crystal  case  method  remark  result
amorphous SiO2 surface model (OH coverage = 4.1 nm⁻²)  band of the O-H stretch of hydrogen-bonded OH bonded to Si (the lower in wavenumber of 2 such; one mode per cell) at the reacting site after the step O-H* + SiH3(NiPr2) → O-SiH3* + HNiPr2, slab model with a cell area of 1.5 nm²  r2SCAN+rVV10  one small patch, and a learned potential made the glass; the product may have lower forms  average bond length for the stretching mode 0.979 Å; longitudinal Cartesian force constant between the bonded atoms 40.8 eV/Å²; length of the H···O hydrogen bond 1.68 Å
otherwise H-passivated Si(001)-(2×1) surface  band of the symmetric Si-H stretch of SiH2 bonded to Ge and Si (one mode per cell) at the reacting site after the step Si2H6(g) → Si2H5* + H* (at the two atoms of one dimer (bare Si and bare Ge)), slab model with a cell area of 2.4 nm²  rev-vdW-DF2  the product may have lower forms  average bond length for the stretching mode 1.501 Å